Calculated properties

crystal; space group; system; functional; remark; result
β-Ga2O3; C2/m; In on Ga's site, octahedral Ga site, neutral; hybrid DFT (HSE06); -; "nearest-neighbor In–O distance (3 O atoms) 2.09 Å; radial force constant kr between In and each of its 3 nearest O neighbours 8.7 eV/Å²; 4th shortest In–O interatomic distance 2.16 Å; k_stretch(In–O) for the 4th nearest O 5.8 eV/Å²; In–O distance (5th to 6th nearest O atoms) 2.19 Å; In–O stretching force constant for the 5th to 6th nearest O atoms 4.3 eV/Å²"
β-Si3N4(0001) covered with NH2 (6.0 nm⁻²) and NH (6.0 nm⁻²); -; "band of the symmetric N-H stretch of weakly hydrogen-bonded NH2 bonded to Si (the lower in wavenumber of 2 such; 2 modes per cell) at the reacting site after the step N-H* + MoCl5 → N-MoCl4* + HCl, 1.5 nm² cell"; rev-vdW-DF2; "such values missed their lab check in r2SCAN+rVV10; the product may have lower forms"; harmonic vibrational frequency (intensity-weighted average) 3336 cm-1
180° wall between polar domains on the (11-20) plane of wurtzite InN; -; the armchair inversion boundary, at +4% biaxial strain across the polar axis; r²SCAN+rVV10; "this method missed its lab check; one structure has almost no gap"; wall-normal expansion 6 pm
SiIN(CH3)2* → SiN(CH3)2* + I* on the Si-terminated Mo3Si(110) surface; -; -; r²SCAN+rVV10//rev-vdW-DF2; not checked against measurements; reaction energy E_rxn, non-interacting separate adsorbates 0.03 eV